Simulation summary

Formula; Symmetry; Functional; Result
Al3Ni2Ti3; P-62m, #189; DFT-r2SCAN; "interband ε2 (0.5 eV) 60; interband ε2 (0.75 eV) 43; interband ε2 (1 eV) 50; interband ε2 (1.25 eV) 47; interband ε2 (1.5 eV) 33; interband ε2 (2 eV) 25"
Co9LaTa2; R-3m, #166; DFT-r2SCAN; "states at the Fermi level per eV per atom of its element (La 5d) 0.38; states at the Fermi level per eV per atom of its element (La 4f) 0.091; states at the Fermi level per eV per atom of its element (Ta 5d) 0.67; states at the Fermi level per eV per atom of its element (Co 3d) 0.93"